First-principles data

r²SCAN+rVV10 gives a Cl atom (in BCl; bonded to B) of the adsorbed product of the step O-H* + O-BCl2* → (O)2BCl* + HCl (earlier: BCl3 binds at O-H and loses Cl as HCl) on hydroxylated (0001) surface of α-Al2O3 with a bridging OH density of 15.3 nm⁻² (θ = 0.73 nm⁻²) (remark: the product may have lower forms) a r(Cl-B) of 1.97 Å. r²SCAN+rVV10 gives a Cl atom (bonded to B, and to 2 Cu of the surface) of intact adsorbed BCl3 on bare Cu(100) (coverage 0.99 per nm²) a r(Cl-B) of 1.92 Å, a r(Cl_ads–Cu_surf) of 2.49 Å and a height relative to the topmost heavy atom of the surface before adsorption of 2.2 Å.